Calculated properties

With PBE0-D3(BJ), we obtain for gaseous HfF4(OH2) a r_min(Hf–F), centre to ligand of 1.895 angstrom, a longest hafnium-fluorine distance from centre to ligand of 1.915 angstrom, a d_Hf-O (central atom-ligand bond) of 2.363 angstrom, an intrinsic atomic orbital partial charge on the central hafnium of 1.93 e and an atoms-in-molecules (AIM) charge of the central Hf atom of 2.83 e. Calculations on gaseous HfF4(CO)⁻ (doublet, anion of: carbonyltetrafluorohafnium) with ωB97X-D3(BJ) yield a shortest distance from the central hafnium atom to a ligand fluorine atom of 1.960 angstrom, a maximum Hf–F distance (central atom to ligand) of 1.980 angstrom, a d(Hf–C) of 2.250 angstrom, a minimum C-Hf-F angle of 82 degrees, a θ_max(C–Hf–F) of 126 degrees and a narrowest F–Hf–F angle of 94 degrees. Calculations on gaseous HfF4(thf)⁺ (doublet, in loosely held pieces, cation of: tetrafluoro(tetrahydrofuran)hafnium) with ωB97X-D3(BJ) yield a shortest Hf–F interatomic distance of 1.889 angstrom and a d(Hf–O) of 4.258 angstrom. Calculations on gaseous HfF4(py)⁺ (doublet, in loosely held pieces, cation of: tetrafluoro(pyridine)hafnium) with ωB97X-D3(BJ) yield a shortest Hf–F interatomic distance of 1.889 angstrom and a d(Hf–N) of 3.762 angstrom. Calculations on gaseous HfF4⁺ (doublet, cation of: hafnium tetrafluoride) with ωB97X-D3(BJ) yield a shortest distance from the central hafnium atom to a ligand fluorine atom of 1.852 angstrom, a maximum Hf–F distance (central atom to ligand) of 2.017 angstrom, a narrowest F–Hf–F angle of 59 degrees and a max. bond angle F-Hf-F of 118 degrees. Calculations on gaseous HfF4(PMe3)⁻ (doublet, anion of: tetrafluoro(trimethylphosphine)hafnium) with ωB97X-D3(BJ) (remark: the ion is at best metastable) yield a shortest distance from the central hafnium atom to a ligand fluorine atom of 1.974 angstrom, a maximum Hf–F distance (central atom to ligand) of 1.999 angstrom, a d(Hf–P) of 2.696 angstrom, a narrowest F–Hf–F angle of 92 degrees, a max. bond angle F-Hf-F of 165 degrees and a minimum F-Hf-P angle of 83 degrees.